{"formula": "Sn2ZrHf5Ge", "sg": "Amm2, orthorhombic", "case": "+1.2% strain applied along the [010] axis", "xc": "PBEsol", "near-Fermi-level density of states (DOS, window half-width ≈ 0.2 eV) [states/eV per atom]": 0.352, "energy relative to the unstrained structure [meV per atom]": 1.484, "longitudinal stress in uniaxial tension (+) or compression (−) [GPa]": 1.979}
{"formula": "GaMn2Mo", "sg": "Fm-3m, cubic", "xc": "r²SCAN", "remark": "doubtful", "near-Fermi-level density of states (DOS, window half-width ≈ 0.2 eV) [states/eV per atom]": 0.459, "mean Fermi speed [10⁵ m/s]": 3.576, "spin polarization near EF [%]": -25.71, "shear modulus (VRH average) [GPa]": 52.32, "polycrystalline Young's modulus (Hill) [GPa]": 138.5, "stiffness matrix element C11 [GPa]": 151.8}
{"formula": "Zn2CdMgTe4", "sg": "I-4m2, tetragonal", "xc": "r²SCAN", "near-Fermi-level density of states (DOS, window half-width ≈ 0.2 eV) [states/eV per atom]": 0.408}
{"formula": "ScBi2Sb", "sg": "Cmc21", "xc": "HSE06", "near-Fermi-level density of states (DOS, window half-width ≈ 0.2 eV) [states/eV per atom]": 0.450, "shear modulus (VRH average) [GPa]": 26.81, "polycrystalline Young's modulus (Hill) [GPa]": 69.10, "Poisson's ratio (Voigt–Reuss–Hill average)": 0.288, "longitudinal wave velocity of the polycrystalline aggregate [km s⁻¹]": 3.190, "S-wave velocity of the polycrystalline material [km s⁻¹]": 1.739}